Simulation summary

* Pca2_1 HfO2 (001) slab in vacuum (6 cation layers), polar axis c, 1×2 cell, with 2 × (OH⁻ added on the positive face and H⁺ added on the negative face), doped with 1 N for O and 1 F for O per 52 Å² cell, dopants in the outermost cation layer at the polarization's positive face: PBEsol on r2SCAN+rVV10 geometries (remark: not checked against measurements; includes a lasting rearrangement of the host; sensitive to the arrangement of H) ΔE_vac(doped) − ΔE_vac(undoped) with ΔE_vac taken as positive minus negative polar face -0.25 eV
* a free-standing (001) film of 6 cation layers cut from polar orthorhombic (Pca21) Hf0.5Zr0.5O2, polar axis c, Hf and Zr in alternate planes, 1×2 cell, with 2 × (OH⁻ added on the positive face and H⁺ added on the negative face), doped with 1 Ti for Hf per 53 Å² cell, dopants in the outermost cation layer at the polarization's positive face: LDA on r2SCAN+rVV10 geometries (remark: not checked against measurements; sensitive to the arrangement of H) ΔE_vac(doped) − ΔE_vac(undoped) with ΔE_vac taken as positive minus negative polar face -0.09 eV